Task: estimate the transition-state theory on ωB97M-V//r2SCAN+rVV10 result for the reaction OH* + Si(nBu)(OH)3 → C4H11O3Si* + H2O (Si(nBu)(OH)3 = butyltrihydroxysilane) on non-crystalline HfO2 with 6.7 surface OH groups per square nanometer (at a gas pressure of 10 Pa, in a 1.19 nm² simulation cell) (remark: r2SCAN+rVV10 missed its lab check on sticking probabilities; a lower path may exist; one patch of a glass that a learned potential made; with estimated vibrations).
Answer: Arrhenius activation energy of the reaction from the adsorbed state (250 °C) 0.41 eV, log10 of the rate constant of the reaction from the adsorbed state in s⁻¹ (250 °C) 8.8, log10 of the reverse rate constant in s⁻¹ (250 °C) 6.2 and log10 of the reaction probability per collision (250 °C) 0.0

Task: estimate the transition-state theory on optB88-vdW//r2SCAN+rVV10 result for the reaction MoF6 → MoF5* + F* on bare Cu(100) (1.01 nm² cell, gas at 10 Pa) (remark: r2SCAN+rVV10 missed its lab check on sticking probabilities).
Answer: Arrhenius activation energy of the reaction from the adsorbed state (250 °C) 1.12 eV, log10 of the rate constant of the reaction from the adsorbed state in s⁻¹ (250 °C) 0.8, log10 of the reverse rate constant in s⁻¹ (250 °C) 8.2 and log10 of the forward rate per site in s⁻¹, ignoring the reverse reaction (250 °C) 0.8

Task: estimate the transition-state theory on rev-vdW-DF2//r2SCAN+rVV10 result for the reaction Hf(OiPr)4 → C12H27HfO4* + H* (by C-H scission; Hf(OiPr)4 = tetraisopropoxohafnium) at a full inhibitor layer of (dimethylamino)trimethylsilane (bound by SiMe3(NMe2) → SiC5H14N* + ½ H2; 2.0 per nm²) on pristine W(110) (at a gas pressure of 10 Pa, in a 1.48 nm² simulation cell) (remark: not checked against measurements; an unconfirmed saddle; the inhibitors move aside, over an unknown barrier; with estimated vibrations).
Answer: Arrhenius activation energy of the reaction from the adsorbed state (250 °C) 1.14 eV, log10 of the rate constant of the reaction from the adsorbed state in s⁻¹ (250 °C) -1.4, log10 of the reverse rate constant in s⁻¹ (250 °C) 6.8 and log10 of the reaction probability per collision (250 °C) -15.4

Task: estimate the transition-state theory on r2SCAN+rVV10 result for the reaction O-H* + Ru(PhEt)(Et-chd) → O-Ru(PhEt)(Et-chd·H)* (Ru(PhEt)(Et-chd) = (1-ethyl-1,4-cyclohexadiene)(ethylbenzene)ruthenium) at a full inhibitor layer of butylphosphonic acid (bound by BuPO3H2 + OH* → PC4H10O3* + H2O; 0.7 per nm²) on model SiOCH: methylated a-SiO2, 2.8 Si-CH3 nm⁻², 1.4 OH nm⁻² (at a gas pressure of 10 Pa, in a 1.45 nm² simulation cell) (remark: not checked against measurements; one patch of a glass that a learned potential made; the slab may have a lower form; with estimated vibrations).
Answer: Arrhenius activation energy of the reaction from the adsorbed state (250 °C) 1.83 eV, log10 of the prefactor of the reaction from the adsorbed state in s⁻¹ (250 °C) 12.6, log10 of the rate constant of the reaction from the adsorbed state in s⁻¹ (250 °C) -5.0, log10 of the reverse rate constant in s⁻¹ (250 °C) 5.0 and log10 of the forward rate per site in s⁻¹, ignoring the reverse reaction (250 °C) -12.6

Q: What does transition-state theory on r2SCAN+rVV10 give for the reaction O-H* + hexyne → O-(hexyne·H)* (hexyne = 3-hexyne) on hydroxylated m-ZrO2(-111) with 4.5 bridging OH/nm² (at a gas pressure of 10 Pa, in a 1.33 nm² simulation cell) (remark: this method missed its lab check on sticking probabilities; a lower path may exist)?
A: The Arrhenius activation energy of the reaction from the adsorbed state (250 °C) is 1.10 eV, the log10 of the prefactor of the reaction from the adsorbed state in s⁻¹ (250 °C) is 11.9, the log10 of the rate constant of the reaction from the adsorbed state in s⁻¹ (250 °C) is 1.3, the log10 of the reverse rate constant in s⁻¹ (250 °C) is -0.5 and the log10 of the forward rate per site in s⁻¹, ignoring the reverse reaction (250 °C) is -4.5.

Q: What does transition-state theory on optB88-vdW//r2SCAN+rVV10 give for the reaction NH2* + CF3C2H4SH → C3H4F3S* + NH3 on a-Si3N4 surface bearing 4.3 NH2 groups and 4.3 NH groups per nm² (at a gas pressure of 10 Pa, in a 1.16 nm² simulation cell) (remark: r2SCAN+rVV10 missed its lab check on sticking probabilities; its edge-sharing tetrahedra may be unusually reactive; one patch of a glass that a learned potential made; the slab has a lower form)?
A: The Arrhenius activation energy of the reaction from the adsorbed state (250 °C) is 0.98 eV, the log10 of the rate constant of the reaction from the adsorbed state in s⁻¹ (250 °C) is 2.3, the log10 of the reverse rate constant in s⁻¹ (250 °C) is 1.1 and the log10 of the reaction probability per collision (250 °C) is -7.8.

Q: What does transition-state theory on r2SCAN+rVV10 give for the reaction O-H* + MoCl5 → O-MoCl4* + HCl at a full inhibitor layer of 3-hexyne (bound by hexyne + H* → C6H11*; 2.7 per nm²) on non-crystalline TiO2 with 4.1 surface OH groups per square nanometer (at a gas pressure of 10 Pa, in a 1.46 nm² simulation cell) (remark: not checked against measurements; from a constrained structure, not a true saddle; one patch of a glass that a learned potential made; with estimated vibrations)?
A: The Arrhenius activation energy of the reaction from the adsorbed state (400 °C) is 0.64 eV, the log10 of the prefactor of the reaction from the adsorbed state in s⁻¹ (400 °C) is 13.2, the log10 of the rate constant of the reaction from the adsorbed state in s⁻¹ (400 °C) is 8.4 and the log10 of the reaction probability per collision (400 °C) is -3.4.

Q: What does transition-state theory on rev-vdW-DF2//r2SCAN+rVV10 give for the reaction Mo(CO)6 → Mo(CO)5* + CO* at a full inhibitor layer of pyridine (bound by pyridine → C5H4N* + ½ H2; 4.6 per nm²), less one molecule per cell, on bare Mo(110) (1.54 nm² cell, gas at 10 Pa) (remark: not checked against measurements; from a constrained structure, not a true saddle; the rate leaves out the wait in a deeper state, so may be far too fast; the top may be a constrained point on the way into the layer; with estimated vibrations)?
A: The Arrhenius activation energy of the reaction from the adsorbed state (250 °C) is 0.15 eV, the log10 of the rate constant of the reaction from the adsorbed state in s⁻¹ (250 °C) is 9.4, the log10 of the reverse rate constant in s⁻¹ (250 °C) is -4.2 and the log10 of the reaction probability per collision (250 °C) is -4.8.

Q: What does transition-state theory on optB88-vdW//r2SCAN+rVV10 give for the reaction Mo(C6H6)2 → C12H11Mo* + H* (by C-H scission, on the surface's metal atoms) at a full inhibitor layer of bis(dimethylamino)dimethylsilane (bound by SiMe2(NMe2)2 → SiC4H12N* + C2H6N*; 1.1 per nm²) on bare TiN(100) slab (at a gas pressure of 10 Pa, in a 1.78 nm² simulation cell) (remark: not checked against measurements; from a constrained structure, not a true saddle; its electronic state is in doubt; with estimated vibrations)?
A: The Arrhenius activation energy of the reaction from the adsorbed state (250 °C) is 1.89 eV and the log10 of the rate constant of the reaction from the adsorbed state in s⁻¹ (250 °C) is -5.4.

Task: estimate the transition-state theory on r2SCAN+rVV10 result for the reaction [C5H7O2]* + Ru(EtCp)2 → EtCp* + [C5H7O2]Ru(EtCp)* (Ru(EtCp)2 = bis(ethylcyclopentadienyl)ruthenium) at a full inhibitor layer of acetylacetone (enol) (bound by Hacac + OH* → C5H7O2* + H2O; 3.6 per nm²) on non-crystalline Al2O3 with 7.2 surface OH groups per square nanometer (at a gas pressure of 10 Pa, in a 1.11 nm² simulation cell) (remark: not checked against measurements; a surface atom is drawn up, over an unknown barrier; crowded by its periodic images; from a constrained structure, not a true saddle; one patch of a glass that a learned potential made; the slab has a lower form; with estimated vibrations).
Answer: Arrhenius activation energy of the reaction from the adsorbed state (250 °C) 4.29 eV, log10 of the prefactor of the reaction from the adsorbed state in s⁻¹ (250 °C) 11.9 and log10 of the rate constant of the reaction from the adsorbed state in s⁻¹ (250 °C) -29.5

Task: estimate the transition-state theory on rev-vdW-DF2//r2SCAN+rVV10 result for the reaction Ru(tmm)(CO)3 → Ru(tmm)(CO)2* + CO* (Ru(tmm)(CO)3 = tricarbonyl(trimethylenemethane)ruthenium) at a full inhibitor layer of butanethiol (bound by BuSH → C4H9S* + ½ H2; 5.4 per nm²) on pristine Pt(111) (at a gas pressure of 10 Pa, in a 1.67 nm² simulation cell) (remark: not checked against measurements; from a constrained structure, not a true saddle; with estimated vibrations).
Answer: Arrhenius activation energy of the reaction from the adsorbed state (250 °C) 3.86 eV, log10 of the rate constant of the reaction from the adsorbed state in s⁻¹ (250 °C) -25.4 and log10 of the reaction probability per collision (250 °C) -40.8

Task: estimate the transition-state theory on r2SCAN+rVV10 result for the reaction O-H* + HfCl4 → O-HfCl3* + HCl at a full inhibitor layer of 3-hexyne (bound by hexyne + H* → C6H11*; 2.8 per nm²), less one molecule per cell, on Cu2O(100) slab with 5.6 bridge-bonded OH per nm² (native Cu oxide model) (at a gas pressure of 10 Pa, in a 1.43 nm² simulation cell) (remark: not checked against measurements; an unconfirmed saddle; other bonds change too; with estimated vibrations).
Answer: Arrhenius activation energy of the reaction from the adsorbed state (250 °C) 0.21 eV, log10 of the prefactor of the reaction from the adsorbed state in s⁻¹ (250 °C) 13.1, log10 of the rate constant of the reaction from the adsorbed state in s⁻¹ (250 °C) 11.1, log10 of the reverse rate constant in s⁻¹ (250 °C) 12.2 and log10 of the reaction probability per collision (250 °C) 0.0

Q: What does transition-state theory on r2SCAN+rVV10 give for the reaction HfCl4 → HfCl3* + Cl* at a full inhibitor layer of N,N-dimethylaniline (bound by PhNMe2 → C8H10N* + ½ H2; 1.9 per nm²) on bare Ru(0001) (1.57 nm² cell, gas at 10 Pa) (remark: not checked against measurements; from a constrained structure, not a true saddle; the inhibitors move aside, over an unknown barrier; the top may be a constrained point on the way into the layer; with estimated vibrations)?
A: The Arrhenius activation energy of the reaction from the adsorbed state (250 °C) is 1.62 eV, the log10 of the prefactor of the reaction from the adsorbed state in s⁻¹ (250 °C) is 13.0, the log10 of the rate constant of the reaction from the adsorbed state in s⁻¹ (250 °C) is -2.6, the log10 of the reverse rate constant in s⁻¹ (250 °C) is 3.7 and the log10 of the forward rate per site in s⁻¹, ignoring the reverse reaction (250 °C) is -9.4.

Task: estimate the transition-state theory on ωB97M-V//r2SCAN+rVV10 result for the reaction O-H* + Ru(dmbd)(CO)3 → O-Ru(CO)3(dmbd·H)* (Ru(dmbd)(CO)3 = tricarbonyl(2,3-dimethylbutadiene)ruthenium) on non-crystalline Ta2O5 with 4.7 surface OH groups per square nanometer (at a gas pressure of 10 Pa, in a 1.27 nm² simulation cell) (remark: r2SCAN+rVV10 missed its lab check on sticking probabilities; a lower path may exist; one patch of a glass that a learned potential made; the slab has a lower form).
Answer: Arrhenius activation energy of the reaction from the adsorbed state (250 °C) 0.84 eV, log10 of the rate constant of the reaction from the adsorbed state in s⁻¹ (250 °C) 3.8, log10 of the reverse rate constant in s⁻¹ (250 °C) 4.4 and log10 of the forward rate per site in s⁻¹, ignoring the reverse reaction (250 °C) 0.2

Q: What does transition-state theory on rev-vdW-DF2//r2SCAN+rVV10 give for the reaction O-H* + Hf(NMe2)4 → O-Hf(NMe2)3* + HNMe2 (Hf(NMe2)4 = tetrakis(dimethylamido)hafnium) at a full inhibitor layer of acetylacetone (enol) (bound by Hacac + OH* → C5H7O2* + H2O; 2.8 per nm²) on wurtzite CoO(0001) with 5.7 bridging OH per nm² (a model of cobalt's native oxide) (1.40 nm² cell, gas at 10 Pa) (remark: not checked against measurements; from a constrained structure, not a true saddle; the true top may be higher; this method nearly closes the oxide's gap; with estimated vibrations)?
A: The Arrhenius activation energy of the reaction from the adsorbed state (250 °C) is 1.57 eV, the log10 of the rate constant of the reaction from the adsorbed state in s⁻¹ (250 °C) is -5.3, the log10 of the reverse rate constant in s⁻¹ (250 °C) is 7.0 and the log10 of the reaction probability per collision (250 °C) is -19.4.

Task: estimate the transition-state theory on r2SCAN+rVV10 result for the reaction MoO2Cl2 → MoOCl2* + O* at a full inhibitor layer of acetylacetone (enol) (bound by Hacac → C5H7O2* + ½ H2; 2.7 per nm²) on pristine Co(0001) (at a gas pressure of 10 Pa, in a 1.47 nm² simulation cell) (remark: not checked against measurements; from a constrained structure, not a true saddle; the adsorbed precursor is ionized, so this holds only at about one per cell; the inhibitors move aside, over an unknown barrier; the top may be a constrained point on the way into the layer; with estimated vibrations).
Answer: Arrhenius activation energy of the reaction from the adsorbed state (400 °C) 0.64 eV, log10 of the prefactor of the reaction from the adsorbed state in s⁻¹ (400 °C) 12.8, log10 of the rate constant of the reaction from the adsorbed state in s⁻¹ (400 °C) 8.0 and log10 of the forward rate per site in s⁻¹, ignoring the reverse reaction (400 °C) 0.1

Q: What does transition-state theory on r2SCAN+rVV10 give for the reaction Mo(CO)5* + H2 → Mo(CO)5(H2) (which leaves the surface) on AlN(0001), with NH2 on three in four of the top Al atoms and NH3 on the rest, carrying the product of Mo(CO)6 → Mo(CO)5* + CO (at a gas pressure of 10 Pa, in a 1.00 nm² simulation cell) (remark: not checked against measurements; the polar slab has an unscreened field)?
A: The Arrhenius activation energy of the reaction from the adsorbed state (250 °C) is 0.94 eV, the log10 of the prefactor of the reaction from the adsorbed state in s⁻¹ (250 °C) is 11.4, the log10 of the rate constant of the reaction from the adsorbed state in s⁻¹ (250 °C) is 2.3, the log10 of the reverse rate constant in s⁻¹ (250 °C) is 8.4 and the log10 of the reaction probability per collision (250 °C) is -9.7.